[EAM (force field)] AuCu7 [P-6m2, No. 187]: c44 = 19.53 GPa, νH = 0.390, polycrystalline longitudinal elastic wave velocity vl = 3.829 km s⁻¹, isotropic aggregate VS = 1.624 km s⁻¹, Debye temperature from elastic constants = 234.9 K
[PET-OMat-S (machine-learned potential)] Ni2Pt2Co3Mn [P-4m2, No. 115]: c44 = 119.1 GPa, νH = 0.257, polycrystalline longitudinal elastic wave velocity vl = 4.582 km s⁻¹, isotropic aggregate VS = 2.622 km s⁻¹, Debye temperature from elastic constants = 374.4 K
[PET-OMat-S (machine-learned potential)] FeMnGe2 [P4/mmm, No. 123]: c44 = 38.62 GPa, νH = 0.372, polycrystalline longitudinal elastic wave velocity vl = 5.309 km s⁻¹, isotropic aggregate VS = 2.400 km s⁻¹, Debye temperature from elastic constants = 348.8 K
[PET-MAD-S 1.6 (machine-learned potential)] Au2CuPbTe4 [I-42m]: c44 = 15.66 GPa, νH = 0.407, polycrystalline longitudinal elastic wave velocity vl = 2.841 km s⁻¹, isotropic aggregate VS = 1.124 km s⁻¹, Debye temperature from elastic constants = 120.3 K
[PET-OMat-S (machine-learned potential)] Ga5InFe2Lu8 [I4/mmm, No. 139]: c44 = 49.03 GPa, νH = 0.276, polycrystalline longitudinal elastic wave velocity vl = 3.525 km s⁻¹, isotropic aggregate VS = 1.962 km s⁻¹, Debye temperature from elastic constants = 236.4 K
[DFT-PBEsol] L12 Ir3Sc [Pm-3m, No. 221], at 2 GPa: c44 = 190.1 GPa, νH = 0.299, polycrystalline longitudinal elastic wave velocity vl = 5.116 km s⁻¹, isotropic aggregate VS = 2.738 km s⁻¹, Debye temperature from elastic constants = 371.5 K
[PET-OMat-S (machine-learned potential)] tetragonal CoLa2O4 [I4/mmm, No. 139]: c44 = 55.28 GPa, νH = 0.254, polycrystalline longitudinal elastic wave velocity vl = 4.994 km s⁻¹, isotropic aggregate VS = 2.869 km s⁻¹, Debye temperature from elastic constants = 396.7 K
[SevenNet-0 (machine-learned potential)] Ti3Ni5Al2 [P4/mmm]: c44 = 42.33 GPa, νH = 0.442